Calculated properties

crystal; space group; method; calculated band-gap energy [eV]
Be4SiO3N2; #36; HSE06; 7.13
K2VO(SeO4)2; Cc; r2SCAN+U+rVV10; 1.70
orthorhombic Gd2TiO5; -; r²SCAN; 3.76
MgGaNOF6; #46; HSE06; 4.66
W4CrFePtCu; I4/mmm; r²SCAN; 0.00
Y6O8(O2); P21/m; r²SCAN; 4.54
CaHf(BH4)6; #202; r2SCANh; 5.50
In2SiO5; #14; r²SCAN; 2.55
B4N4Se3; #3; HSE06; 2.56
Cs3Au3Bi2; P21/m; HSE06; 1.57
Na2CdOF2; #139; GW (G0W0@HSE06); 3.22
NaBaTaReO6; #186; HSE06; 2.01
NaAgMoO4; #74; HSE06; 3.95
V3Si4O10F2; C2/m; HSE06; 3.58
Na2AgSiO4; P4/nmm; HSE06; 1.91
NbInSn; #2; r²SCAN; 0.00